compound, system, method, remark, result
amorphous In-Ga-Zn-O (In:Ga:Zn = 1:3:6), "Zn atom (bonded to 4 O at 1.89 to 2.10 Å) (the higher in coupling of 2 such), defect-free, quenched sample 8", LAK on r2SCAN geometries, such values missed their lab check; a learned potential made the glass, quadrupole coupling C_Q of ⁶⁷Zn 32.4 MHz
amorphous indium zinc oxide with an atomic In:Zn ratio of 1:3, "Zn atom (bonded to 4 O; 3.19 Å from the defect) at interstitial H (charge -1; as H on metal; nearest metals Zn at 1.6 Å, Zn at 1.7 Å, Zn at 2.8 Å, Zn at 3.1 Å and Zn at 3.2 Å)", HSE06 on r2SCAN geometries, such values missed their lab check; a learned potential made the glass; usually not the lowest form at this charge; includes a lasting rearrangement of the glass, quadrupole coupling C_Q of ⁶⁷Zn 11.9 MHz
amorphous In-Zn oxide (In:Zn = 1:2), "Zn atom (with a share of the trapped electrons; neighbours O at 2.03, 2.09 and 2.11 Å; nearest metal Zn at 2.42 Å; 4.84 Å from the defect) at an O vacancy holding one H (charge -1; as H on metal; the missing O was bonded to 3 In and 2 Zn; nearest metals In at 1.8 Å, Zn at 2.1 Å, In at 2.3 Å, In at 2.8 Å and Zn at 2.9 Å)", HSE06 on r2SCAN geometries, "such values missed their lab check; a learned potential made the glass; it may ionize in a larger cell; metals trap two of the electrons, and in HSE06 such forms are almost never as stable as charge +1", quadrupole coupling C_Q of ⁶⁷Zn 17.1 MHz; field-gradient asymmetry η 0.73
amorphous In-Ga-Zn oxide (In:Ga:Zn = 2:1:3), "Zn atom (bonded to 4 O; 3.85 Å from the defect) at interstitial H (charge -1; as H on metal; nearest metals Ga at 1.6 Å, In at 2.1 Å, In at 2.9 Å, Zn at 3.4 Å and Ga at 3.7 Å)", HSE06 on r2SCAN geometries, such values missed their lab check; a learned potential made the glass; usually not the lowest form at this charge; includes a lasting rearrangement of the glass, quadrupole coupling C_Q of ⁶⁷Zn 21.6 MHz
amorphous indium zinc oxide with an atomic In:Zn ratio of 2:1, "Zn atom (bonded to 4 O; 3.66 Å from the defect) at an O vacancy holding two H (charge 0; as two H on metals; the missing O was bonded to 4 In; nearest metals In at 1.7 Å, In at 2.4 Å, In at 2.4 Å, In at 2.8 Å and Zn at 3.7 Å)", LAK on r2SCAN geometries, such values missed their lab check; a learned potential made the glass; includes a lasting rearrangement of the glass, quadrupole coupling C_Q of ⁶⁷Zn 15.3 MHz
amorphous In-Ga-Zn-O (In:Ga:Zn = 5:1:6), "Zn atom (bonded to 5 O at 1.98 to 2.21 Å), defect-free, quenched sample 5", r2SCAN with semicore states, such values missed their lab check; a learned potential made the glass, quadrupole coupling C_Q of ⁶⁷Zn -18.5 MHz
amorphous gallium zinc oxide with an atomic Ga:Zn ratio of 1:5, "Zn atom (bonded to 4 O; 3.28 Å from the defect) at interstitial H (charge +1; as a hydroxyl; nearest metals Zn at 2.3 Å, Zn at 2.5 Å, Zn at 2.5 Å, Zn at 2.6 Å and Zn at 2.7 Å)", LAK on r2SCAN geometries, such values missed their lab check; a learned potential made the glass, quadrupole coupling C_Q of ⁶⁷Zn 24.5 MHz
amorphous gallium zinc oxide with an atomic Ga:Zn ratio of 1:2, "Zn atom (bonded to 4 O; 3.72 Å from the defect) at an O vacancy with one H 2.8 Å away (charge -1; as H on metal; the missing O was bonded to 3 Ga; the metals nearest to the vacant site are Ga at 1.5 Å, Ga at 1.6 Å, Ga at 2.5 Å, Zn at 3.3 Å and Zn at 3.7 Å)", HSE06 on r2SCAN geometries, "such values missed their lab check; a learned potential made the glass; metals trap two of the electrons, and in HSE06 such forms are almost never as stable as charge +1", quadrupole coupling C_Q of ⁶⁷Zn 21.4 MHz
amorphous indium zinc oxide with an atomic In:Zn ratio of 1:5, "Zn atom (bonded to 4 O; 2.42 Å from the defect) at interstitial H (charge -1; as a hydroxyl; nearest metals Zn at 2.2 Å, Zn at 2.3 Å, Zn at 2.4 Å, Zn at 2.4 Å and Zn at 2.5 Å)", r2SCAN, "such values missed their lab check; a learned potential made the glass; metals trap two of the electrons, and in HSE06 such forms are almost never as stable as charge +1; includes a lasting rearrangement of the glass; the sign means little, as η is near 1", quadrupole coupling C_Q of ⁶⁷Zn -9.1 MHz; field-gradient asymmetry η 0.99
amorphous In-Ga-Zn-O (In:Ga:Zn = 3:1:1), "Zn atom (bonded to 5 O; to 4 O without the defect; 3.70 Å from the defect) at an O vacancy holding one H (charge -1; as H on metal; the missing O was bonded to 3 In and 1 Ga; nearest metals Ga at 1.6 Å, In at 1.8 Å, In at 2.3 Å, In at 2.7 Å and In at 3.4 Å)", LAK on r2SCAN geometries, "such values missed their lab check; a learned potential made the glass; metals trap two of the electrons, and in HSE06 such forms are almost never as stable as charge +1", quadrupole coupling C_Q of ⁶⁷Zn 32.1 MHz
"InGaZnO4 (amorphous, quench rate = 3 K/ps)", "Zn atom (bonded to 4 O; 2.89 Å from the defect) at an O vacancy with one H 2.9 Å away (charge -1; as H on metal; the missing O was bonded to 3 In; the metals nearest to the vacant site are In at 1.9 Å, In at 1.9 Å, In at 2.0 Å, Zn at 2.9 Å and Ga at 3.5 Å)", LAK on r2SCAN geometries, "such values missed their lab check; a learned potential made the glass; metals trap two of the electrons, and in HSE06 such forms are almost never as stable as charge +1; includes a lasting rearrangement of the glass", quadrupole coupling C_Q of ⁶⁷Zn 19.3 MHz
amorphous gallium zinc oxide with an atomic Ga:Zn ratio of 5:1, "Zn atom (bonded to 4 O; 3.58 Å from the defect) at an O vacancy with one H 2.8 Å away (charge -1; as H on metal; the missing O was bonded to 3 Ga; the metals nearest to the vacant site are Ga at 1.5 Å, Ga at 1.6 Å, Ga at 2.3 Å, Ga at 2.9 Å and Ga at 3.1 Å)", LAK on r2SCAN geometries, such values missed their lab check; a learned potential made the glass; metals trap two of the electrons, quadrupole coupling C_Q of ⁶⁷Zn 31.1 MHz